Computed values

Formula & Symmetry & Case & expt. & Theory & Remark & Result \\
\hline
Ba4As & Pm-3m, #221 & Ge_As defect, Ge doping level: 12.5% & - & DFT-r2SCAN & doubtful: differences from other cells or methods may come from unequal k-meshes, smearings or other settings & lattice parameter a 6.567 Å; relative change in mean atomic volume 0.141 % \\
Ba2YAuO6 & Fm-3m & neutral Y vacancy, 40-atom cell, from the pure elements & - & mBEEF & doubtful: it includes the strain energy of another functional's geometry & formation energy E_f 12.77 eV \\
Sn2Ge3S2Se3 & Cm & - & - & TM & doubtful: it includes the strain energy of another functional's geometry & ΔHf -0.31 eV atom⁻¹ \\
GdPd2GaSi2 & Cmmm, #65 & - & - & PET-OMat-S (machine-learned potential) & - & Hill shear modulus 51.32 GPa; Hill Young's modulus EH 133.6 GPa; highest Γ-point phonon frequency of the simulation cell 347.2 cm^-1; GdPd2Ga3–GdPd2Si3 mixing energy (P6/mmm endmembers as reference) -14.54 meV per atom; Poisson's ratio from the Hill-averaged bulk and shear moduli 0.301; longitudinal wave velocity of the polycrystalline aggregate 4.745 km/s \\
PdPt2NiGe2 & P3m1, #156 & Cu_Pt defect (next to 4 Ge, 3 Pd and 3 Pt), 1-in-12 replacement & - & r2SCAN+SOC & - & density of states within about 0.4 eV of the Fermi energy 0.339 states/eV per atom \\
LaPd8Cu4 & C2/m, #12 & neutral Va_Pd defect (14-fold site), supercell of 26 atoms & - & r2SCAN+SOC & - & density of states within about 0.4 eV of the Fermi energy 0.648 states/eV per atom \\
Hf2TiGa2 & P4/mbm, #127 & (100) surface plane, slab thickness = 10.4 Å & - & DFT-PBEsol & - & density of states within about 0.2 eV of the Fermi energy 1.035 states/eV per atom; spin polarization P close to the Fermi level 7.94 %; largest atomic spin magnetic moment 0.891 Bohr magnetons \\
Ba2Pd4SbS7 & Cm, #8 & short dopant–dopant distance & - & DFT-HSE06 & doubtful: it includes the strain energy of another functional's geometry & pair interaction energy (negative = attractive) -1.086 eV \\
HfPdSn & P63mc, #186 & neutral H_i defect, 36 atoms per supercell, pure elements as reference & - & DFT-r2SCAN & - & formation energy E_f 0.80 eV \\
Ba3AlGaGeSi & Cc, #9 & - & - & BEEF-vdW & doubtful: it includes the strain energy of another functional's geometry & Ba3Al2GeSi–Ba3Ga2GeSi mixing energy (C2/c endmembers as reference) -2.242 meV per atom \\
Ba2Pd6GaAl & R-3 & - & - & PET-OMat-S (machine-learned potential) & - & V/N 22.1 Å³/atom \\
Y3In3SeS5 & Cm, #8 & - & - & DFT-r2SCAN & - & zero-frequency electronic refractive index (directional average) 2.678 \\
In6N3PAs2 & Cm & neutral P-on-N antisite (site 1 of 3), 36-atom cell & - & HSE03 & doubtful & calculated E_LUMO − E_HOMO 0.069 eV \\
La3Te2S & P-3m1, #164 & (11-20) surface plane, slab thickness = 8.6 Å & - & DFT (LDA) & doubtful: it includes the strain energy of another functional's geometry & surface formation energy 0.92 J/m² \\
HfPtPdCu & I-4m2, #119 & - & - & DFT-HSE06 & - & density of states within about 0.2 eV of the Fermi energy 0.305 states/eV per atom; mean Fermi velocity ⟨vF⟩ 6.635 10⁵ m/s \\
CsMnF4 & P4/n, #85 & Zn_Mn defect, 1-in-4 replacement & - & DFT (LDA) & doubtful: it includes the strain energy of another functional's geometry & energy of substitution 0.98 eV \\
CsRb2Ag3Bi2 & R-3m & - & - & DFT-r2SCAN & - & lattice parameter a 6.520 Å; unit cell dimension c 23.54 Å \\
ZrI2Cl & Ama2 & Ta substituting for Zr, 1 in 8 & - & rVV10 & doubtful & density of states within about 0.4 eV of the Fermi energy 0.566 states/eV per atom \\
InGaAl2P4 & I-4, #82 & Si_Al defect (site 2 of 2), 1-in-10 replacement & - & DFT-PBEsol & - & energy of substitution 1.75 eV \\
Pt2S2SeTe & P2/m, #10 & - & - & DFT (LDA) & - & density of states within about 0.4 eV of the Fermi energy 0.261 states/eV per atom \\
Bi2Sb4S4Te5 & - & two-dimensional crystal & - & HISS & doubtful & ionisation energy 5.60 eV \\
V2GaC & P63/mmc & Y substituting for V, 6.25% Y & - & r2SCAN+SOC & - & density of states within about 0.4 eV of the Fermi energy 0.553 states/eV per atom \\
Zr2N2O & C2/m, #12 & (010) surface plane, slab thickness = 8.5 Å & - & DFT-r2SCAN & - & electron affinity 2.94 eV \\
NbTeBr3 & P2/c, #13 & neutral Cu_i defect, 40 atoms per supercell, pure elements as reference & - & r2SCAN+D3(BJ) & - & formation energy E_f 0.88 eV \\
Li2H6S3O & Cm, #8 & - & - & HSE06+D3 & - & calculated energy band gap 4.82 eV \\
IrAgCu2Al4 & P3m1, #156 & neutral O_i defect, supercell of 32 atoms & - & TASK & - & density of states within about 0.4 eV of the Fermi energy 0.231 states/eV per atom \\
Y2ZrO5 & C2/c & neutral Zr-on-Y antisite, 32-atom cell, from the pure elements & - & DFT-HSE06 & doubtful: it includes the strain energy of another functional's geometry & formation energy E_f 2.50 eV \\
Na2ThF6 & P321, #150 & (10-10) surface plane, slab thickness = 10.4 Å & - & DFT-HSE06 & - & calculated energy band gap 8.56 eV \\
Pd2Ni2Zn3 & R-3m, #166 & (10-11) surface plane, slab thickness = 3.5 Å & - & DFT-r2SCAN & - & surface formation energy 1.66 J/m² \\
Zr6GaBi2 & P-62m, #189 & (10-10) surface plane, slab thickness = 13.3 Å & - & DFT-r2SCAN & - & average nearest-neighbor distance ⟨dNN⟩ 2.859 Å; slab thickness d between the centres of the outermost atoms 11.38 Å; minimum nearest-neighbour distance 2.707 Å \\
μ-Ta6Ni7 & - & (10-11) surface plane, slab thickness = 4.1 Å & - & HISS & doubtful: it includes the strain energy of another functional's geometry & surface formation energy 2.96 J/m² \\
B-V2O5 & C2/c, #15 & Hf_V defect, Hf doping level: 12.5% & V2O5 (phase not stated): optical gap 2.2 eV (undoped) & DFT-HSE06 & - & calculated largest gap near EF 2.745 eV; calculated E_LUMO − E_HOMO 0.000 eV \\